Q: What does PET-OMAD-S (machine-learned potential) give for RbKBrI (space group P4/mmm)?
A: The enthalpy of formation is -1.70 eV per atom.

Task: estimate the rev-vdW-DF2 result for hexagonal Ga₂BiCl (space group P6̄m2, No. 187).
Answer: enthalpy of formation -0.26 eV per atom

Task: estimate the PBE result for Mg12NiGeSi4 (space group P-62m).
Answer: enthalpy of formation -0.10 eV per atom

Task: estimate the PBEsol result for tetragonal La₂RuAlO₆ (space group I4/m, No. 87).
Answer: enthalpy of formation -2.81 eV per atom